First-principles data

ωB97M-V/SMD//B3LYP-D4 predicts that the aqueous cleavage of the Ge-H bond of Ge(SiH3)(OH)2-H (a cluster model of SiGe) by OH⁻ (3 further explicit waters, etchant at 1 mol/L, associative path) (remark: this method missed its lab check) has a Gibbs free energy of the product complex relative to the separated reactants at 25 °C of -11.4 kJ/mol.

ωB97M-V/SMD//B3LYP-D4 predicts that the second transition state in the aqueous oxidation of the Si-H bond of SiH2(SiH3)-H (a cluster model of silicon) by peracetic acid (3 further explicit waters, etchant at 1 mol/L, multistep oxidation; at this point: H-O forms, Si-H breaks, O-O breaks and H transfer) has a Si-H WBO (bond to leaving group) of 0.67, an intrinsic atomic orbital (IAO) charge on the Si center of 0.67 e and an IAO charge on the leaving H of -0.15 e.

DFT (r2SCAN) predicts that La2Ir7 in R-3m has an a$_{hex}$ of 5.371 Å and a c-axis length of the hexagonal unit cell of 39.526 Å.

PBEsol ΔSCF on r²SCAN+rVV10 geometries predicts that a surface Hf atom (bonded to 6 O, and to Cl of the adsorbate; 1.8 Å below the adsorbate-free surface's top heavy atom; one of 3 alike) beside the adsorbed product of the step O-H* + MoCl5 → O-MoCl4* + HCl on HfO$_2$($\bar{1}$11) (monoclinic, hydroxylated, 2.3 terminal OH nm⁻² + 2.3 bridging OH nm⁻²) (adsorbed at a surface density of 0.76 × 10¹⁴ per cm²) (remark: its lab check passed, but had no case like this; its calibration, in a metal, may not carry over; the product may have lower forms; less sure for a transition metal in a compound) has a binding energy E$_b$ of the hafnium 4f7/2 level with respect to the vacuum level of the surface without adsorbates (calibrated to one measured line) of 21.18 eV.

PBEsol + defect scattering theory predicts that the point defect $\mathrm{Si_{i}}$ in CaSi$_2$ in #166 (remark: not checked against measurements; another form may be the real one) has a Δρ$_0$,avg/c in the dilute limit of 21.9 μΩ cm per at.%.

r²SCAN-D4//ωB97X-D3(BJ) gives the gas-phase ion-pair process e⁻ + SnH(NH$_2$)$_3$ → SnH(NH$_2$)$_2$⁺ + NH$_2$⁻ + e⁻ (remark: not checked against measurements) a thermodynamic threshold (T = 0 K) of 9.09 eV.

scalar-relativistic PBE0 predicts that a pair of neutral Mg and Os atoms in vacuum (energies in the center-of-mass system, collision at zero impact parameter, lowest state found) (remark: not checked against measurements) has a turning-point distance for a collision energy of 300 eV of 0.773 Å, a turning-point distance for a collision energy of 1000 eV of 0.546 Å and a turning-point distance for a collision energy of 3000 eV of 0.3775 Å.

DFT (r2SCAN) gives a Si dangling bond (backed by three Si, a centre of the Pb family) near the interface of SiO$_2$/Si(001) (model 2) (1.2 Å into the Si from interface 2, total charge 0, reaction: Si-H + H2O → Si-OH + H2) (remark: one path at one site in one model; a route with other bond changes is lower; not checked against measurements) a relative energy of the transition structure (zero: neutral passivated defect alone + gaseous H$_2$O) of 2.16 eV.

r²SCAN with HSE06 band edges gives the point defect $\mathrm{N_{O}}$ in m-ZrO$_2$ (at the 4e position with 3 Zr and 1 O nearest neighbours, average bond length 2.21 Å, under the growth conditions giving the lowest formation energy, Δμ(N) = -1.03 eV, Δμ(O) = -4.17 eV vs. the elemental references) (remark: an unsure finite-size correction; not checked against measurements) an E$_f$(q = +5, E$_F$ = E$_{VBM}$) of -4.30 eV and an E$_f$(q = +4, E$_F$ = E$_{VBM}$) of -3.86 eV.

HSE06 on r²SCAN geometries predicts that an O atom (bonded to 2 In, 1 Ga and 1 Zn; to 1 In, 1 Ga and 1 Zn without the defect; 2.55 Å from the defect) at an O vacancy (charge +2; the missing O was bonded to 1 In, 1 Ga and 2 Zn; nearest metals Ga at 2.4 Å, In at 2.5 Å, Zn at 2.5 Å, Zn at 2.8 Å and Ga at 3.2 Å) in underdense amorphous InGaZnO$_4$ of density 5.53 g/cm³ (remark: such values missed their lab check; a learned potential made the glass) has a ¹⁷O C_Q of -3.03 MHz.

ωB97X-D3(BJ) gives gaseous InMe2(PH3) (name: dimethyl(phosphine)indium) a Hirshfeld atomic charge of In of 0.24 e, a Hirshfeld partial charge on each Me ligand of -0.21 e, a Hirshfeld charge of the phosphine ligand of 0.19 e, a Hirshfeld N$_α$ − N$_β$ for the In atom of 0.69, a Hirshfeld spin population ρ$_{spin}$ of each coordinated methyl group of 0.11 and a Hirshfeld fragment spin of the phosphane ligand of 0.09.

LAK predicts that a stack of orthorhombic Hf0.5Zr0.5O2 between W(001) electrodes with 6.0 more O per nm² (heterointerface 1) (remark: one small model of the interface; the same calculation in HSE06 failed its lab check) has an electron barrier height Φ$_B$,n at the electrode/oxide interface of 1.27 eV.